Calculated properties

Crystal & Space group & Functional & Result \\
\hline
La$_2$Cu$_2$I & No. 187 & r²SCAN & net magnetic moment μ 0.00 μB per atom \\
SrBr$_2$·H$_2$O & No. 62 & HSE & calculated energy gap 5.62 eV \\